Calculated properties

compound, method, remark, thermodynamic threshold (T = 0 K) [eV]
"dissociative electron ionisation of an isolated SiClBrI2 molecule giving neutral SiBrI2, Cl⁺ and 2 outgoing electrons", PBE0-D3(BJ)//ωB97X-D3(BJ), not checked against measurements, 17.22
"dissociative electron ionisation of an isolated GaH(OH) molecule giving neutral Ga(OH), H⁺ and 2 outgoing electrons", r2SCAN-D4//ωB97X-D3(BJ), not checked against measurements, 14.81